According to optB88-vdW//rev-vdW-DF2, an adsorption layer of C<sub>6</sub>H<sub>6</sub> on the (10-11) facet of hexagonal MoSi<sub>2</sub> with silicon termination (in-plane cell area 1.07 nm²) (remark: not checked against measurements) has an average E<sub>ads</sub> at 1.9 adsorbates/nm², negative for exothermic adsorption of -0.01 eV.
According to rev-vdW-DF2, an adlayer of CO on Si-terminated PtSi(011) (axes b < a < c) (1.58 nm² cell) (remark: not checked against measurements) has an average E<sub>ads</sub> at 0.6 adsorbates/nm², negative for exothermic adsorption of -0.64 eV, an average E<sub>ads</sub> at 2.5 adsorbates/nm², negative for exothermic adsorption of -0.65 eV and an average E<sub>ads</sub> at 5.1 adsorbates/nm², negative for exothermic adsorption of -0.63 eV.
According to rev-vdW-DF2, a layer of PhEt(ads) on Ru(10-11) (1.59 nm² cell, PhEt: ethylbenzene) (remark: not checked against measurements) has an average E<sub>ads</sub> at 0.6 adsorbates/nm², negative for exothermic adsorption of -2.85 eV, an average E<sub>ads</sub> at 1.3 adsorbates/nm², negative for exothermic adsorption of -2.74 eV, an average E<sub>ads</sub> at 1.9 adsorbates/nm², negative for exothermic adsorption of -2.63 eV and an average E<sub>ads</sub> at 2.5 adsorbates/nm², negative for exothermic adsorption of -2.46 eV.
At the r2SCAN+rVV10//rev-vdW-DF2 level, AlF adlayer on the Al/Co-terminated CoAl(110) surface (in-plane cell area 0.91 nm²) (remark: not checked against measurements; the slab's lower magnetic state isn't used) shows an average E<sub>ads</sub> at 1.1 adsorbates/nm², negative for exothermic adsorption of -3.38 eV, an average E<sub>ads</sub> at 6.6 adsorbates/nm², negative for exothermic adsorption of -3.57 eV, an average E<sub>ads</sub> at 8.8 adsorbates/nm², negative for exothermic adsorption of -3.57 eV, an average E<sub>ads</sub> at 9.9 adsorbates/nm², negative for exothermic adsorption of -3.46 eV, an average E<sub>ads</sub> at 11.0 adsorbates/nm², negative for exothermic adsorption of -3.33 eV and an average E<sub>ads</sub> at 12.1 adsorbates/nm², negative for exothermic adsorption of -3.17 eV.
At the r2SCAN+rVV10//rev-vdW-DF2 level, an adlayer of CH3 on Ir(111) (1.03 nm² cell) (remark: a forced packing, past saturation) shows an average E<sub>ads</sub> at 11.6 adsorbates/nm², negative for exothermic adsorption of -1.50 eV.
According to rev-vdW-DF2, an adlayer of NH3 on Si/Ti-terminated Ti5Si3(0001) (1.44 nm² cell) (remark: not checked against measurements; the program warned about an electronic state) has an average E<sub>ads</sub> at 0.7 adsorbates/nm², negative for exothermic adsorption of -1.27 eV, an average E<sub>ads</sub> at 2.8 adsorbates/nm², negative for exothermic adsorption of -1.11 eV, an average E<sub>ads</sub> at 4.2 adsorbates/nm², negative for exothermic adsorption of -1.03 eV and an average E<sub>ads</sub> at 5.6 adsorbates/nm², negative for exothermic adsorption of -0.94 eV.
At the r2SCAN+rVV10//rev-vdW-DF2 level, a layer of surface-bound PF<sub>3</sub> on (010)-oriented NiSi with nickel–silicon termination (unit cell with b < a < c) (in-plane cell area 1.16 nm²) (remark: not checked against measurements; the surface itself rearranges; at best metastable in rev-vdW-DF2; a forced packing, past saturation) shows an average E<sub>ads</sub> at 6.9 adsorbates/nm², negative for exothermic adsorption of -0.73 eV.
According to optB88-vdW//rev-vdW-DF2, an adlayer of vtms on Al-terminated θ-CuAl2(001) (1.83 nm² cell, vtms: vinyltrimethylsilane, SiC5H12) (remark: not checked against measurements) has an average E<sub>ads</sub> at 0.5 adsorbates/nm², negative for exothermic adsorption of -1.56 eV, an average E<sub>ads</sub> at 1.1 adsorbates/nm², negative for exothermic adsorption of -1.62 eV, an average E<sub>ads</sub> at 1.6 adsorbates/nm², negative for exothermic adsorption of -1.66 eV, an average E<sub>ads</sub> at 2.2 adsorbates/nm², negative for exothermic adsorption of -1.68 eV and an average E<sub>ads</sub> at 2.7 adsorbates/nm², negative for exothermic adsorption of -1.65 eV.
At the optB88-vdW//rev-vdW-DF2 level, CH<sub>3</sub>* on Ni(111) (in-plane cell area 0.85 nm²) (remark: not checked against measurements; the surface itself rearranges; a forced packing, past saturation) shows an average E<sub>ads</sub> at 11.8 adsorbates/nm², negative for exothermic adsorption of -1.30 eV.
At the RPBE//rev-vdW-DF2 level, an adsorbed layer of C<sub>6</sub>H<sub>6</sub> on Si-terminated C54-TiSi<sub>2</sub>(111) (in-plane cell area 1.36 nm²) (remark: not checked against measurements) shows an average E<sub>ads</sub> at 0.7 adsorbates/nm², negative for exothermic adsorption of 0.22 eV, an average E<sub>ads</sub> at 1.5 adsorbates/nm², negative for exothermic adsorption of 0.27 eV, an average E<sub>ads</sub> at 2.2 adsorbates/nm², negative for exothermic adsorption of 0.27 eV and an average E<sub>ads</sub> at 2.9 adsorbates/nm², negative for exothermic adsorption of 0.25 eV.
At the optB88-vdW//rev-vdW-DF2 level, the NO-covered Si-terminated HfSi(210) surface (cell axes b < c < a) (in-plane cell area 1.07 nm²) (remark: not checked against measurements; at best metastable in rev-vdW-DF2; lies above a mixture of thinner and denser layers in rev-vdW-DF2) shows an average E<sub>ads</sub> at 6.5 adsorbates/nm², negative for exothermic adsorption of -2.76 eV.
At the r2SCAN+rVV10//rev-vdW-DF2 level, an adlayer of NO on W(110) (1.14 nm² cell) (remark: at best metastable in rev-vdW-DF2) shows an average E<sub>ads</sub> at 0.9 adsorbates/nm², negative for exothermic adsorption of -3.95 eV, an average E<sub>ads</sub> at 3.5 adsorbates/nm², negative for exothermic adsorption of -3.99 eV, an average E<sub>ads</sub> at 5.3 adsorbates/nm², negative for exothermic adsorption of -3.96 eV and an average E<sub>ads</sub> at 17.6 adsorbates/nm², negative for exothermic adsorption of -2.16 eV.
At the rev-vdW-DF2 level, an adlayer of CO on Co/Si-terminated CoSi2(110) (1.21 nm² cell) (remark: not checked against measurements) shows an average E<sub>ads</sub> at 9.9 adsorbates/nm², negative for exothermic adsorption of -1.35 eV and an average E<sub>ads</sub> at 10.7 adsorbates/nm², negative for exothermic adsorption of -1.21 eV.
At the RPBE//rev-vdW-DF2 level, an adlayer of NO on Sc/Si-terminated ScSi(010) (axes c < a < b) (1.16 nm² cell) (remark: not checked against measurements; the surface itself rearranges; the program warned about an electronic state) shows an average E<sub>ads</sub> at 3.4 adsorbates/nm², negative for exothermic adsorption of -2.60 eV.
At the r2SCAN+rVV10//rev-vdW-DF2 level, an adlayer of dmbd on Ru/Si-terminated CsCl-type RuSi(110) (0.97 nm² cell, dmbd: 2,3-dimethylbutadiene) (remark: not checked against measurements) shows an average E<sub>ads</sub> at 1.0 adsorbates/nm², negative for exothermic adsorption of -1.64 eV, an average E<sub>ads</sub> at 2.1 adsorbates/nm², negative for exothermic adsorption of -1.19 eV and an average E<sub>ads</sub> at 3.1 adsorbates/nm², negative for exothermic adsorption of -0.80 eV.
According to r2SCAN+rVV10//rev-vdW-DF2, an adlayer of iPr-dad on Co(0001) (1.33 nm² cell, iPr-dad: 1,4-diisopropyl-1,4-diazabutadiene) (remark: not checked against measurements; a forced packing, past saturation; its magnetic state may differ from rev-vdW-DF2's) has an average E<sub>ads</sub> at 3.0 adsorbates/nm², negative for exothermic adsorption of -0.94 eV.
According to r2SCAN+rVV10//rev-vdW-DF2, NO* on Rh(111) (in-plane cell area 1.01 nm²) (remark: the slab's lower magnetic state isn't used) has an average E<sub>ads</sub> at 12.9 adsorbates/nm², negative for exothermic adsorption of -2.31 eV and an average E<sub>ads</sub> at 15.9 adsorbates/nm², negative for exothermic adsorption of -1.97 eV.
At the optB88-vdW//rev-vdW-DF2 level, the PF<sub>3</sub> adsorbate layer on the mixed Mo–N termination of β-Mo<sub>2</sub>N(001) (in-plane cell area 1.08 nm²) (remark: not checked against measurements) shows an average E<sub>ads</sub> at 5.6 adsorbates/nm², negative for exothermic adsorption of -1.38 eV.
According to rev-vdW-DF2, an AlF adsorbate layer on the Al-terminated (110) surface of γ-TiAl (in-plane cell area 1.37 nm²) (remark: not checked against measurements; at best metastable in rev-vdW-DF2; lies above a mixture of thinner and denser layers in rev-vdW-DF2) has an average E<sub>ads</sub> at 11.0 adsorbates/nm², negative for exothermic adsorption of -1.92 eV.
According to optB88-vdW//rev-vdW-DF2, a layer of PhEt(ads) on Mo(110) (1.12 nm² cell, PhEt: ethylbenzene) (remark: not checked against measurements) has an average E<sub>ads</sub> at 0.9 adsorbates/nm², negative for exothermic adsorption of -2.48 eV, an average E<sub>ads</sub> at 1.8 adsorbates/nm², negative for exothermic adsorption of -2.40 eV and an average E<sub>ads</sub> at 2.7 adsorbates/nm², negative for exothermic adsorption of -1.93 eV.
At the optB88-vdW//rev-vdW-DF2 level, an adlayer of iPr-dad on Co/Si-terminated CoSi(100) (1.56 nm² cell, iPr-dad: 1,4-diisopropyl-1,4-diazabutadiene) (remark: not checked against measurements; a forced packing, past saturation) shows an average E<sub>ads</sub> at 3.2 adsorbates/nm², negative for exothermic adsorption of -0.66 eV.
At the optB88-vdW//rev-vdW-DF2 level, an adsorbate layer of AlF on Al<sub>3</sub>Ti(110) with Al termination (in-plane cell area 1.4 nm²) (remark: not checked against measurements; at best metastable in rev-vdW-DF2) shows an average E<sub>ads</sub> at 10.7 adsorbates/nm², negative for exothermic adsorption of -1.79 eV and an average E<sub>ads</sub> at 12.9 adsorbates/nm², negative for exothermic adsorption of -1.63 eV.
At the r2SCAN+rVV10//rev-vdW-DF2 level, an adsorbate layer of PF<sub>3</sub> on Mo<sub>3</sub>Si(110) with Si termination (in-plane cell area 1.35 nm²) (remark: not checked against measurements) shows an average E<sub>ads</sub> at 5.2 adsorbates/nm², negative for exothermic adsorption of -1.49 eV and an average E<sub>ads</sub> at 5.9 adsorbates/nm², negative for exothermic adsorption of -1.45 eV.
According to rev-vdW-DF2, surface-bound NH<sub>3</sub> on the Ni-terminated (100) plane of delta-phase Ni<sub>2</sub>Si (unit-cell axes b < a < c) (in-plane cell area 1.05 nm²) (remark: not checked against measurements) has an average E<sub>ads</sub> at 1.0 adsorbates/nm², negative for exothermic adsorption of -1.23 eV, an average E<sub>ads</sub> at 1.9 adsorbates/nm², negative for exothermic adsorption of -1.15 eV, an average E<sub>ads</sub> at 2.9 adsorbates/nm², negative for exothermic adsorption of -1.04 eV, an average E<sub>ads</sub> at 3.8 adsorbates/nm², negative for exothermic adsorption of -0.94 eV, an average E<sub>ads</sub> at 4.8 adsorbates/nm², negative for exothermic adsorption of -0.82 eV and an average E<sub>ads</sub> at 5.7 adsorbates/nm², negative for exothermic adsorption of -0.73 eV.
At the optB88-vdW//rev-vdW-DF2 level, an adlayer of CO on Si-terminated NiSi2(111) (1.15 nm² cell) (remark: not checked against measurements) shows an average E<sub>ads</sub> at 0.9 adsorbates/nm², negative for exothermic adsorption of -0.26 eV, an average E<sub>ads</sub> at 3.5 adsorbates/nm², negative for exothermic adsorption of -0.33 eV and an average E<sub>ads</sub> at 5.2 adsorbates/nm², negative for exothermic adsorption of -0.34 eV.
According to rev-vdW-DF2, an adsorbate layer of CH<sub>3</sub> on RuAl(100) with Al termination (in-plane cell area 1.07 nm²) (remark: not checked against measurements) has an average E<sub>ads</sub> at 9.3 adsorbates/nm², negative for exothermic adsorption of -1.98 eV, an average E<sub>ads</sub> at 10.2 adsorbates/nm², negative for exothermic adsorption of -1.81 eV and an average E<sub>ads</sub> at 11.2 adsorbates/nm², negative for exothermic adsorption of -1.65 eV.
According to RPBE//rev-vdW-DF2, P(CH<sub>3</sub>)<sub>3</sub>* on Cu(111) (in-plane cell area 0.9 nm²) has an average E<sub>ads</sub> at 1.1 adsorbates/nm², negative for exothermic adsorption of -0.49 eV, an average E<sub>ads</sub> at 2.2 adsorbates/nm², negative for exothermic adsorption of -0.22 eV and an average E<sub>ads</sub> at 3.3 adsorbates/nm², negative for exothermic adsorption of 0.23 eV.
According to optB88-vdW//rev-vdW-DF2, an adlayer of CO on Al-terminated Al3Ta(110) (1.4 nm² cell) (remark: not checked against measurements) has an average E<sub>ads</sub> at 0.7 adsorbates/nm², negative for exothermic adsorption of -0.90 eV, an average E<sub>ads</sub> at 2.2 adsorbates/nm², negative for exothermic adsorption of -0.85 eV, an average E<sub>ads</sub> at 4.3 adsorbates/nm², negative for exothermic adsorption of -0.78 eV, an average E<sub>ads</sub> at 6.5 adsorbates/nm², negative for exothermic adsorption of -0.80 eV, an average E<sub>ads</sub> at 8.6 adsorbates/nm², negative for exothermic adsorption of -0.78 eV and an average E<sub>ads</sub> at 10.8 adsorbates/nm², negative for exothermic adsorption of -0.76 eV.
At the RPBE//rev-vdW-DF2 level, AlF adlayer on the Al/Rh-terminated RhAl(110) surface (in-plane cell area 1.01 nm²) (remark: not checked against measurements) shows an average E<sub>ads</sub> at 1.0 adsorbates/nm², negative for exothermic adsorption of -2.60 eV, an average E<sub>ads</sub> at 4.0 adsorbates/nm², negative for exothermic adsorption of -2.60 eV, an average E<sub>ads</sub> at 5.9 adsorbates/nm², negative for exothermic adsorption of -2.49 eV, an average E<sub>ads</sub> at 7.9 adsorbates/nm², negative for exothermic adsorption of -2.42 eV, an average E<sub>ads</sub> at 9.9 adsorbates/nm², negative for exothermic adsorption of -2.27 eV and an average E<sub>ads</sub> at 10.9 adsorbates/nm², negative for exothermic adsorption of -2.14 eV.
At the rev-vdW-DF2 level, an adlayer of NO on N/Ti-terminated TiN(100) (1.07 nm² cell) (remark: not checked against measurements) shows an average E<sub>ads</sub> at 0.9 adsorbates/nm², negative for exothermic adsorption of -1.90 eV, an average E<sub>ads</sub> at 3.7 adsorbates/nm², negative for exothermic adsorption of -1.65 eV, an average E<sub>ads</sub> at 7.5 adsorbates/nm², negative for exothermic adsorption of -1.64 eV, an average E<sub>ads</sub> at 9.3 adsorbates/nm², negative for exothermic adsorption of -1.63 eV, an average E<sub>ads</sub> at 11.2 adsorbates/nm², negative for exothermic adsorption of -1.63 eV and an average E<sub>ads</sub> at 15.8 adsorbates/nm², negative for exothermic adsorption of -1.35 eV.
According to RPBE//rev-vdW-DF2, an adlayer of cod on Si-terminated IrSi(011) (axes b < a < c) (1.57 nm² cell, cod: 1,5-cyclooctadiene) (remark: not checked against measurements; a forced packing, past saturation) has an average E<sub>ads</sub> at 4.4 adsorbates/nm², negative for exothermic adsorption of 2.29 eV.
At the RPBE//rev-vdW-DF2 level, a cod adlayer on Pt(111) (1.69 nm² cell, cod: 1,5-cyclooctadiene) (remark: not checked against measurements; at best metastable in rev-vdW-DF2; a forced packing, past saturation) shows an average E<sub>ads</sub> at 4.7 adsorbates/nm², negative for exothermic adsorption of 2.92 eV.